First-principles data

Calculations on ditantalum silicide (Ta<sub>2</sub>Si) (space group I4/mcm) (-1.2% biaxial strain in the (110) plane) with OFR2 yield a theoretical band gap of 0.00 eV. As measured, unstrained Ta2Si (I4/mcm) has a band gap of 0 eV (metallic, no gap).
With HSE12s+SOC, we obtain for Y<sub>4</sub>AgCd (space group P4/mmm) a theoretical band gap of 0.00 eV.